First-principles data

PBE gives ordered Mg$_{0.25}$Zn$_{0.75}$Se (space group P3m1) a volume of 24 Å3/atom. SevenNet-0+D3(BJ) (machine-learned potential) gives ordered MoS$_{0.5}$Se$_{1.5}$ (space group P3m1) (-0.75% biaxial strain in the (0001) plane) a volume of 19 Å3/atom. PET-MAD-S 1.6 (machine-learned potential) predicts that Cu2PbGeSe4 (space group I-4) has a second-order elastic constant C$_{11}$ of 62.45 GPa, a second-order elastic constant C$_{12}$ of 45.65 GPa, a second-order elastic constant C$_{13}$ of 48.36 GPa, a second-order elastic constant C$_{33}$ of 66.40 GPa and a second-order elastic constant C$_{44}$ of -26.20 GPa. r2SCAN+rVV10 gives MnMg2S3 (space group I-4m2) (remark: doubtful: it includes the strain energy of another functional's geometry) an E$_f$ of -1.5 eV atom⁻¹.